Computed values

1. Nb₃TaSb₄ (space group C2): GGA-PBE (remark: doubtful: it includes the strain energy of another functional's geometry) ΔH_f -0.06 eV atom⁻¹